PtRuTi4Si4 (space group #12) | DFT (PBEsol) | energy of formation: -0.84 eV/atom
Au2HgPbTe4 (space group I-42m) | DFT-LDA | density of states within about 0.2 eV of the Fermi level: 0.335 states/eV per atom